When a surface Mo atom (bonded to H and 10 Mo; level with the adsorbate-free surface's top heavy atom; one of 2 alike) beside reacted MeOH (split into CH3O (on Mo) and H (on Mo)) on bare Mo(110) (coverage 0.89 per nm²) is calculated with r2SCAN on r2SCAN+rVV10 geometries (remark: other products may be lower), the Bader effective charge of molybdenum in the ground state is 0.09 e, the Bader charge on Mo in the core-hole state, including the charge of the hole is -0.34 e and the max–min spread in initial-state Mo 3d5/2 chemical shifts among like atoms is 0.08 eV.